DFT-r2SCAN run on Si (silicon) (space group Fd-3m), Te_Si at a Lomer edge dislocation, Burgers vector 1/2⟨110⟩, line along ⟨110⟩, glide plane (001), core structure: 5/7 ring, one defect per 15.4 Å of line (remark: this method missed its lab check; the crystal between the cell's cores is strongly sheared) finished: binding energy to the dislocation (positive if they attract, Fermi level at mid-gap, charge +1 at the core and +2 in the bulk) = 1.06 eV, binding energy to the dislocation (positive if they attract, charge +1) = 1.10 eV, binding energy to the dislocation (positive if they attract, charge 0) = 1.41 eV